Computed values

Task: estimate the r²SCAN + spin-orbit coupling result for MoPt₂ in Immm, #71 (relaxed using the r2SCAN functional, a the shortest axis and c the longest) (remark: the lattice has imaginary phonons at 295 K in one or more functionals).
Answer: specific Sharvin conductance, (111) plane 1.01 ×10¹⁵ S/m²

Q: What does DFT-r2SCAN give for BaCdGe in P6₃/mmc, #194 (r2SCAN lattice parameters and atomic positions) (remark: its Fermi surface is small, so slight doping could change this greatly)?
A: The specific Sharvin conductance, (0001) plane is 0.0220 ×10¹⁵ S/m², the specific Sharvin conductance, (101̄0) plane is 0.0410 ×10¹⁵ S/m², the specific Sharvin conductance, (112̄0) plane is 0.0412 ×10¹⁵ S/m² and the specific Sharvin conductance, (101̄1) plane is 0.0390 ×10¹⁵ S/m².

Q: What does DFT-PBEsol give for FeSi-type CoSi (remark: not checked against measurements)?
A: The specific Sharvin conductance, (001) plane is 0.0747 ×10¹⁵ S/m², the specific Sharvin conductance, (110) plane is 0.0754 ×10¹⁵ S/m², the specific Sharvin conductance, (111) plane is 0.0771 ×10¹⁵ S/m² and the average Sharvin conductance per unit area over all plane orientations is 0.0755 ×10¹⁵ S/m².

Q: What does r²SCAN + spin-orbit coupling give for NiPdSi in P-62m (r2SCAN structure)?
A: The specific Sharvin conductance, (0001) plane is 0.444 ×10¹⁵ S/m², the specific Sharvin conductance, (101̄0) plane is 0.356 ×10¹⁵ S/m², the specific Sharvin conductance, (112̄0) plane is 0.363 ×10¹⁵ S/m² and the specific Sharvin conductance, (101̄1) plane is 0.413 ×10¹⁵ S/m².

Q: What does DFT-r2SCAN give for La2Rh3Si5 in Ibam (r2SCAN structure, axes c < a < b)?
A: The specific Sharvin conductance, (001) plane is 0.355 ×10¹⁵ S/m², the specific Sharvin conductance, (100) plane is 0.237 ×10¹⁵ S/m², the specific Sharvin conductance, (010) plane is 0.289 ×10¹⁵ S/m², the specific Sharvin conductance, (110) plane is 0.270 ×10¹⁵ S/m², the specific Sharvin conductance, (101) plane is 0.328 ×10¹⁵ S/m² and the specific Sharvin conductance, (011) plane is 0.344 ×10¹⁵ S/m².

Q: What does DFT-PBEsol give for TiOsGe in Ima2, #46 (after r2SCAN structural relaxation, unit cell with c < a < b)?
A: The specific Sharvin conductance, (001) plane is 0.126 ×10¹⁵ S/m², the specific Sharvin conductance, (100) plane is 0.217 ×10¹⁵ S/m², the specific Sharvin conductance, (010) plane is 0.111 ×10¹⁵ S/m², the specific Sharvin conductance, (110) plane is 0.202 ×10¹⁵ S/m², the specific Sharvin conductance, (101) plane is 0.178 ×10¹⁵ S/m² and the specific Sharvin conductance, (011) plane is 0.129 ×10¹⁵ S/m².

Q: What does DFT-PBEsol give for rock-salt HgTe in Fm3̄m, #225 (r2SCAN lattice parameters and atomic positions) (remark: without dispersion, so weakly bound layers or chains may lie too far apart; the lattice has imaginary phonons at 295 K in one or more functionals)?
A: The specific Sharvin conductance, (001) plane is 0.629 ×10¹⁵ S/m², the specific Sharvin conductance, (110) plane is 0.701 ×10¹⁵ S/m² and the specific Sharvin conductance, (111) plane is 0.719 ×10¹⁵ S/m².

Task: estimate the DFT-HSE06 result for SrAu3Al2 in Pnma (r2SCAN structure, axes b < c < a).
Answer: specific Sharvin conductance, (001) plane 0.331 ×10¹⁵ S/m², specific Sharvin conductance, (100) plane 0.308 ×10¹⁵ S/m², specific Sharvin conductance, (010) plane 0.368 ×10¹⁵ S/m², specific Sharvin conductance, (110) plane 0.360 ×10¹⁵ S/m², specific Sharvin conductance, (101) plane 0.322 ×10¹⁵ S/m² and specific Sharvin conductance, (011) plane 0.360 ×10¹⁵ S/m²

Q: What does LAK give for Ti₃Pt₅ in Ibam, #72 (r2SCAN-relaxed structure, a < c < b)?
A: The specific Sharvin conductance, (001) plane is 0.354 ×10¹⁵ S/m², the specific Sharvin conductance, (100) plane is 0.411 ×10¹⁵ S/m², the specific Sharvin conductance, (010) plane is 0.300 ×10¹⁵ S/m², the specific Sharvin conductance, (110) plane is 0.395 ×10¹⁵ S/m², the specific Sharvin conductance, (101) plane is 0.394 ×10¹⁵ S/m² and the specific Sharvin conductance, (011) plane is 0.348 ×10¹⁵ S/m².

Task: estimate the r²SCAN + spin-orbit coupling result for LuAu₂ in I4/mmm, #139 (r2SCAN lattice parameters and atomic positions).
Answer: specific Sharvin conductance, (001) plane 0.462 ×10¹⁵ S/m², specific Sharvin conductance, (100) plane 0.446 ×10¹⁵ S/m², specific Sharvin conductance, (110) plane 0.477 ×10¹⁵ S/m², specific Sharvin conductance, (101) plane 0.467 ×10¹⁵ S/m² and specific Sharvin conductance, (111) plane 0.475 ×10¹⁵ S/m²

Q: What does DFT-PBEsol give for beta-MgAgSb in P4/nmm, #129 (r2SCAN lattice parameters and atomic positions)?
A: The specific Sharvin conductance, (001) plane is 0.133 ×10¹⁵ S/m², the specific Sharvin conductance, (100) plane is 0.151 ×10¹⁵ S/m², the specific Sharvin conductance, (110) plane is 0.165 ×10¹⁵ S/m², the specific Sharvin conductance, (101) plane is 0.158 ×10¹⁵ S/m² and the specific Sharvin conductance, (111) plane is 0.165 ×10¹⁵ S/m².

Q: What does RPBE give for MgAl2 in I41/amd (remark: not checked against measurements)?
A: The specific Sharvin conductance, (001) plane is 0.923 ×10¹⁵ S/m², the specific Sharvin conductance, (100) plane is 0.993 ×10¹⁵ S/m², the specific Sharvin conductance, (110) plane is 1.03 ×10¹⁵ S/m², the specific Sharvin conductance, (101) plane is 0.991 ×10¹⁵ S/m², the specific Sharvin conductance, (111) plane is 1.03 ×10¹⁵ S/m² and the average Sharvin conductance per unit area over all plane orientations is 0.984 ×10¹⁵ S/m².